DFT results

- ZnSe (space group F-43m), slip by 1/2[1-10] on (111), in the shuffle set: PBEsol on r2SCAN geometries (remark: not checked against measurements) unstable stacking fault energy (also relaxed sideways) 707 mJ/m²
- SiC (space group F-43m), slip by 1/2[1-10] on (111), in the shuffle set, under 2% compressive biaxial strain in the plane: LDA on r2SCAN geometries (remark: not checked against measurements) unstable stacking fault energy (relaxed only along the normal) 3752 mJ/m²
- boron nitride (BN) (space group F4̄3m, No. 216), glide on (001) with slip vector 1/2[110], interplanar spacing 0.90 Å at the slip plane: PBEsol on r2SCAN geometries (remark: not checked against measurements) unstable stacking fault energy (relaxed only along the normal) 13738 mJ/m²